Formula, Symmetry, Method, Remark, Energy of mixing from Rb2Li2ThO4 and Rb2Ag2ThO4 in the C2/m structure [meV/atom]
Rb2LiAgThO4, "Cm, #8", r2SCAN+D3(BJ), doubtful: the cell and its end members may not have kept one structure, 21.84